Computed values

monoclinic CaGe<sub>2</sub>O<sub>5</sub> (ε<sub>biax</sub> = +2% in the (001) plane, all other strains zero) was studied in r²SCAN, where its E<sub>strain</sub> equals 9.280 meV/atom and its half-trace of the in-plane stress tensor (compression negative) equals 6.236 GPa.

ordered Hf<sub>0.2</sub>Zr<sub>0.8</sub> [Immm, no. 71] ((010)-plane biaxial strain: +1%) was studied in PET-MAD-S 1.6 (machine-learned potential), where its E<sub>strain</sub> equals 2.840 meV/atom and its half-trace of the in-plane stress tensor (compression negative) equals 1.870 GPa.